compound & space group & case & method & remark & result \\
\hline
tetragonal ditantalum silicide & I4/mcm, No. 140 & Si-rich by 0.2 at.% & PBEsol + transition-state theory with r²SCAN vibrations & the same calculation in r2SCAN missed its lab check on diffusion in compounds; a lower path may exist & E$_{a}$(Ta, ∥ c, 300 °C) for net transport, non-tracer 4.59 eV; base-10 logarithm of the net-transport diffusion coefficient of tantalum along [001], as distinct from its tracer value, in cm²/s at 100 °C -66.4; base-10 logarithm of the net-transport diffusion coefficient of tantalum along [001], as distinct from its tracer value, in cm²/s at 300 °C -44.9; base-10 logarithm of the net-transport diffusion coefficient of tantalum along [001], as distinct from its tracer value, in cm²/s at 400 °C -38.9 \\
CHCCCH$_{2}$CHCO(ads) → CHCH$_{2}$CCCH(ads) + CO(ads) on Rh(211) & - & - & r²SCAN+rVV10//rev-vdW-DF2 & the same calculation in rev-vdW-DF2 missed its lab check; the slab's lower magnetic state isn't used & energy barrier for the surface reaction from the adsorbed initial state 0.44 eV \\